DFT results

Si, point defect Rhᵢ, charge 0, spin 1/2, about C2v symmetry, nucleus: Si with 4 Si at 2.32 to 2.40 Å and 1 Rh at 2.41 Å, 2.41 Å from the atom with the most spin, mean of 2 alike
functional: HSE06 hybrid DFT
remark: sensitive to the k-mesh; the isotropic part lacks core polarization
²⁹Si isotropic hyperfine coupling constant: -8.47 MHz
²⁹Si anisotropic hyperfine parameter b (with A∥ = a + 2b): -9.01 MHz